Task: estimate the PET-OMat-S (machine-learned potential) result for a (001) slab of Zn$_{5}$Cu$_{6}$Ge (space group P2/m) (12.7 Å slab).
Answer: surface energy γ 0.98 J/m²

Q: What does MACE-MPA-0 (machine-learned potential) give for Al$_{7}$P$_{3}$As$_{4}$ (space group Cm)?
A: The Voigt–Reuss–Hill shear modulus is 38.83 GPa, the aggregate Young's modulus Y (VRH) is 101.8 GPa, the Poisson's ratio (Voigt–Reuss–Hill average) is 0.311 and the Vickers hardness (empirical model) is 5.864 GPa.

Task: estimate the DSH result for TiLi$_{2}$F$_{6}$ (space group P$\bar{3}$1m).
Answer: theoretical max. energy gap near E$_{F}$ 10.58 eV and theoretical HOMO-LUMO gap 10.58 eV

Q: What does PBEsol+D3(BJ) give for a neutral S-on-Ag antisite defect in AgLaBaS$_{3}$ (space group P2$_{1}$/m) (supercell of 24 atoms) (remark: doubtful: the moment doesn't fit the electron count, so bands are partly filled on this k-mesh)?
A: The total magnetization of the cell is 0.851 μB and the largest single-site spin moment (m$_{max}$) is 0.257 μB.

Task: estimate the r2SCAN result for Zr replacing Ta in TaBi$_{2}$NaO$_{6}$ (space group R3) (1 out of 4).
Answer: a-axis lattice constant 5.829 Å, unit cell dimension c 14.78 Å, ⟨d$_{NN}$⟩ (dopant site, 6-fold coordination) 2.116 Å and ΔV$_{atom}$/V$_{atom}$ 1.269 %

Task: estimate the TM result for Hf replacing Nb (3-fold site) in GaNb$_{3}$C$_{2}$ (space group P6$_{3}$/mmc) (1 out of 24) (remark: doubtful: it includes the strain energy of another functional's geometry).
Answer: substitution energy -0.42 eV

Task: estimate the r2SCAN result for Zn replacing Al (site 2 of 2) in AlGa$_{2}$As$_{3}$ (space group R3) (1 out of 4).
Answer: substitution energy 1.20 eV

Task: estimate the PBEsol result for the (001) surface of Sc3Se (space group Cmcm) (16.9 Å film).
Answer: average DOS within approximately ±0.2 eV of the Fermi level 1.147 states/eV per atom

Task: estimate the HISS result for a neutral missing Mg atom in MgSr$_{3}$P (space group Pm$\bar{3}$m) (supercell of 40 atoms).
Answer: average DOS within approximately ±0.4 eV of the Fermi level 0.693 states/eV per atom

Q: What does r2SCAN give for a (100) slab of MnMg$_{3}$O$_{4}$ (space group I4/mmm) (6.4 Å slab) (remark: not the ground state)?
A: The largest single-site spin moment (m$_{max}$) is 4.316 μB.

Q: What does PBEsol give for CuY$_{5}$Te$_{4}$ (space group I4/m)?
A: The frequency of the lowest Γ-point optical mode (negative values denote imaginary frequencies) is 56.89 cm^-1.

Task: estimate the r2SCAN+D3(BJ) result for an isolated sheet of ThOHCl (space group R$\bar{3}$m) (number of layers: 1).
Answer: theoretical E$_{g}$ 4.46 eV

Task: estimate the EAM (force field) result for the (110) surface of TiTaW2 (space group F-43m) (6.7 Å film).
Answer: surface energy γ 2.08 J/m²

Q: What does MACE-MPA-0+D3(BJ) (machine-learned potential) give for Re$_{2}$S$_{3}$Se (space group P$\bar{1}$)?
A: The mean atomic volume is 19.0 A^3/atom.

Task: estimate the r2SCAN+SOC result for a neutral As interstitial in In$_{7}$P$_{2}$As$_{2}$Sb$_{3}$ (space group I$\bar{4}$m2) (28-atom supercell, referenced to the pure elements) (remark: doubtful: it includes the strain energy of another functional's geometry).
Answer: ΔE$_{f}$ 2.35 eV

Task: estimate the r2SCAN result for P replacing Te in AlCdSbTe (space group R3m) (1 out of 7).
Answer: theoretical max. energy gap near E$_{F}$ 1.516 eV and theoretical HOMO-LUMO gap 0.000 eV